Computed values

Compound, Symmetry, System, lab value, Method, Result
Co8Pt3, C2/m, -, -, r2SCAN meta-GGA, bulk modulus B0 218 GPa
ordered CuAlSe0.5S1.5, C2, temperature: 300, -, HSE06 hybrid DFT, "component of the lattice thermal conductivity tensor along c at 300 K (DFT-HSE06, BTE) 5.71 W/m·K"
Ag2ZnSnS4, I-4, -, -, HSE06 hybrid DFT, formation energy from the elements -0.51 eV per atom
Li2ZnNb4O12, P1, -, -, r2SCAN meta-GGA, modulus of rigidity 60 GPa; Young's modulus of elasticity 153 GPa
Mg3TiNi2, Fd-3m, -, -, r2SCAN meta-GGA, modulus of rigidity 53 GPa; Young's modulus of elasticity 133 GPa
Sc4Te3, I-43d, -, -, r2SCAN meta-GGA, calculated band-gap energy 0.00 eV
Zr8Sn, Cmcm, pair: Sn Zr, -, a learned potential, "lowest energy to swap two atoms with a machine-learned force field (MLFF-optimized cells, not reoptimized by DFT) 0.09 eV; ΔE of the lowest-energy other atomic arrangement vs. the reference crystal by machine-learning force field (minimal cells, or any cell if clearly more stable than the reference, MLFF-relaxed and not DFT-relaxed) 19 meV per atom"
ordered Cd0.75Zn0.25Te, P-43m, -, -, HSEsol, ε_inf 7.30; lowest Γ-point optical vibrational wavenumber 39 cm-1; highest zone-centre vibrational frequency including the LO shift 184 cm-1
LiHgPO4, P-42_1m, -, -, r2SCANh, formation energy from the elements -1.96 eV per atom
MnNi2, I4_1/amd, -, -, "Meep, on r2SCAN", wire-grid polarizer extinction ratio at 248 nm 23.3 dB; wire-grid polarizer transmittance at 248 nm 46 %
Zn2SiS4, I-4, temperature: 300, -, Boltzmann equation in PBEsol, "PBEsol-BTE ⟨κ_lat⟩ at 300 K 10.43 W/m·K; lattice thermal conductivity along the least conductive direction at 300 K (BTE, PBEsol) 9.65 W/m·K; ratio of κph in the most conductive direction to that in the least conductive (300 K, Boltzmann equation, PBEsol) 1.12; PBEsol-BTE average phonon linewidth normalized by frequency at 300 K 1.14 %; ratio of off-diagonal to total phonon thermal conductivity at 300 K in a PBEsol BTE calculation 0.74 %"
Ta2NbWS8, Imm2, -, -, rev-vdW-DF2, volume per atom 18.8 A^3/atom
NaHf3S6, P-3m1, -, -, r2SCAN+rVV10, total magnetic moment per atom 0.00 μ_B/atom
Ta6C3N, R3, (20-25) surface plane, -, r2SCAN meta-GGA, E_surf 3.05 J m⁻²
Ba2InSbSe5, Cmc2_1, -, "Ba2InSbSe5 (orthorhombic): density 5.65 g/cm³ (153 K, calculated from X-ray cell)", HSE06 hybrid DFT, calculated direct gap Eg^dir 2.06 eV; density ρ 5.49 g/cm^3; energy above the convex hull of competing phases 3 meV per atom
Lu4SiSe3, I4/mmm, -, -, r2SCAN meta-GGA, "ωp,mid/ωp,max (principal values) 1; flat-surface absorptance averaged over the solar spectrum 55 %; T_vis (daylight, 10 nm thick film) 54 %; −ε1/ε2 at 633 nm 0.00; R at 633 nm 24 %; difference in %R between polarizations (λ = 633 nm) 2 points"
Nd6Zn5, Immm, -, -, "r2SCAN, from the Fermi surface", ⟨ωp⟩ 2.91 eV
Ba5(BO3)3(CN), C222_1, -, -, r2SCAN meta-GGA, bulk modulus B0 66 GPa
Ti3V2O9, C2/c, -, -, "Meep, on r2SCAN+U with the gap of HSE06", wire-grid polarizer extinction ratio at 248 nm 18.4 dB; wire-grid polarizer transmittance at 248 nm 47 %
RbSr2BiO5, P21/c, -, -, r2SCAN+rVV10, modulus of rigidity 24 GPa; Young's modulus of elasticity 63 GPa
FeCoSi, Pnma, -, -, r2SCAN meta-GGA, spectral bandwidth of optical hyperbolicity 0.00 eV; chroma C* 3; CIELAB L* 75; CIELAB a* 3; CIE 1976 colour parameter b* 0.0; smallest eigenvalue of the plasma frequency tensor 4.52 eV
YMoN3, C2/c, -, -, r2SCAN meta-GGA, calculated band-gap energy 2.32 eV
GeSiO4, C2221, -, -, r2SCAN meta-GGA, bulk modulus B0 19 GPa
LaGaTeO6, P312, -, -, HSE06 hybrid DFT, calculated direct gap Eg^dir 5.29 eV
KSc5Se8, C2/m, -, -, r2SCAN+rVV10, total magnetic moment per atom 0.00 μ_B/atom
Y2GaSe, Cmcm, "temperature: 300, grain: 1", -, HSE06 hybrid DFT, "HSE06-BTE ratio of four-phonon to total scattering for heat-conducting modes at T = 300 K 15.6 %; phonon mean-free-path at a normalised accumulated thermal conductivity of 0.5 at 300 K (Peierls–Boltzmann equation, HSE06) 29.3 nm"
ordered RaZr0.75Ti0.25O3, P4/mmm, (101) surface plane, -, r2SCAN meta-GGA, E_surf 1.36 J m⁻²
TeSe, P1, -, -, rev-vdW-DF2, density ρ 5.92 g/cm^3; energy above the convex hull of competing phases 5 meV per atom
Mg8V5O16, P1, -, -, "r2SCAN+U with the gap of HSE06, with independent particles", film k at 365 nm 0.07; n_film(365 nm) 1.95
As2OSe2, P-1, (10-1) surface, -, r2SCAN+rVV10, VBM depth below vacuum 5.60 eV
AgZn3, P-6m2, -, -, r2SCAN meta-GGA, "rms electron velocity at the Fermi level 12.99 10⁵ m/s; plasma frequency ωp along a 8.16 eV; Drude plasma frequency for E ∥ b 8.16 eV; ħω_p,c 8.32 eV"
Pt2AgGa, P4/mmm, -, -, G0W0@r2SCAN, G0W0 quasiparticle lifetime of electrons 2 eV above the Fermi level 15.4 fs; single-shot GW inelastic MFP of excited electrons at 2 eV 16.2 nm; single-shot GW inelastic MFP of excited electrons at 5 eV 3.8 nm; G0W0 quasiparticle lifetime of holes 2 eV below the Fermi level 14.1 fs; inelastic scattering length of holes at 2 eV in the G0W0 approximation 4.38 nm